- a-InGaZnO4 obtained at a quenching rate of 270 K ps⁻¹, Zn atom (bonded to 4 O; 3.89 Å from the defect) at an O vacancy holding one H (charge +1; as H on metal; the missing O was bonded to 2 In, 1 Ga and 1 Zn; nearest metals Ga at 1.8 Å, In at 2.2 Å, In at 2.3 Å, Zn at 2.4 Å and In at 3.6 Å): r²SCAN (remark: such values missed their lab check; a learned potential made the glass) ⁶⁷Zn NQCC (C_Q) 27.1 MHz, asymmetry η_Q of the quadrupole coupling tensor 0.29